Simulation summary

gaseous VCp, name: (cyclopentadienyl)vanadium / ωB97M-V//ωB97X-D3(BJ) / vanadium 4s content of the orbital vacated by vertical electron removal: 85 % / proportion of the orbital losing an electron on vertical ionization that is not described by the free atoms' occupied shells: 10 % / root-mean-square radius of the orbital emptied on vertical ionisation: 1.9 angstrom